First-principles data

We ran HSE06 on K on Al's site in GaAl3P4 (space group P-43m) (an ordered alloy) and found that its distance from the K atom to its nearest neighbour, P (charge -1) is 2.73 Å, its displacement of the K atom from the lattice site (charge -1) is 0.53 Å, its distance from the K atom to its nearest neighbour, P (charge -2) is 2.79 Å and its displacement of the K atom from the lattice site (charge -2) is 0.47 Å.
When K replacing Ga in ordered Ga0.75Al0.25P (space group P-43m) (an ordered alloy) is calculated with HSE06, the distance from the K atom to its nearest neighbour, P (charge +1) is 2.83 Å, the displacement of the K atom from the lattice site (charge +1) is 0.65 Å, the distance from the K atom to its nearest neighbour, P (charge 0) is 2.78 Å, the displacement of the K atom from the lattice site (charge 0) is 0.69 Å, the distance from the K atom to its nearest neighbour, P (charge -1) is 2.72 Å and the displacement of the K atom from the lattice site (charge -1) is 0.58 Å.